revPBE run on CoCuO4 in Cmmm, (100) surface, 6.0 Å film (remark: doubtful: the run may have ended in a false, metastable or unconverged electronic or spin state) finished: mean density of states in a window of roughly ±0.2 eV centred on EF = 0.793 states/eV per atom, spin polarisation of the electronic states near the Fermi level = 30.88 %, highest spin magnetic moment among all atomic sites = 1.167 μB